{"compound": "ordered TiNiSi0.5Ge0.5", "space_group": "No. 11", "system": "under 8 GPa pressure", "method": "PBEsol", "volume [Å³/atom]": 12.6}
{"compound": "Ge2Si7C", "space_group": "No. 44", "system": "shear strain of +4.5% between the [010] and [100] directions", "method": "r²SCAN", "average nearest-neighbor distance [Å]": 2.260, "shortest Ge–neighbor distance in the first coordination shell [Å]": 2.175, "d_max from Ge to its first coordination shell [Å]": 2.359}
{"compound": "TiSiC2", "space_group": "No. 160", "method": "r²SCAN", "length of lattice vector a [Å]": 3.186, "lattice parameter c [Å]": 63.89, "mass density [g/cm^3]": 3.547, "average nearest-neighbor distance [Å]": 1.938}
{"compound": "ordered In0.5Al0.5P0.5As0.5", "space_group": "No. 156", "method": "r2SCAN0", "volume [Å³/atom]": 23.8}
{"compound": "CoNi4Cu3", "space_group": "No. 10", "system": "under biaxial strain of +2% in the (001) plane, other dimensions fixed", "method": "WC", "magnetic moment [Bohr magnetons per atom]": 0.43}
{"compound": "ZrNi7", "space_group": "P-6m2", "method": "r²SCAN", "magnetic moment [Bohr magnetons per atom]": 0.30}
{"compound": "In6P3AsSb2", "space_group": "P3m1", "system": "+2% uniaxial strain along [0001]", "method": "PBEsol", "ΔE vs. the undeformed cell [meV atom⁻¹]": 3.129, "uniaxial stress σ (positive in tension) [GPa]": 1.758}
{"compound": "Lu3NiGa2Zn3", "space_group": "P-62m", "method": "PBEsol", "formation energy per atom [eV per atom]": -0.51}